Calculated properties

Ti2Bi5S12 (C2/m) by r²SCAN => formation energy from the elements -0.69 eV/atom
MgZr$_{2}$Rh (P4mm) by MS-B86bl => formation energy from the elements -0.41 eV/atom
BaSrW$_{2}$O$_{8}$ (I$\bar{4}$) by HSE => formation energy from the elements -2.68 eV/atom
In$_{2}$B$_{4}$As$_{3}$Sb$_{3}$ (P3m1) by PET-OMAD-S (machine-learned potential) => formation energy from the elements 0.29 eV/atom
Cd$_{2}$HgSe$_{2}$Te (P3m1) by GGA-PBEsol => formation energy from the elements -0.39 eV/atom
Ga$_{4}$Pb (I4/m) by PET-OMat-S (machine-learned potential) => formation energy from the elements 0.05 eV/atom
Cs$_{2}$CdGeCl$_{6}$ (Fm$\bar{3}$m) by optB88-vdW (remark: doubtful: it includes the strain energy of another functional's geometry) => formation energy from the elements -1.67 eV/atom
PdSn (Pnma) by GGA-PBEsol => formation energy from the elements -0.58 eV/atom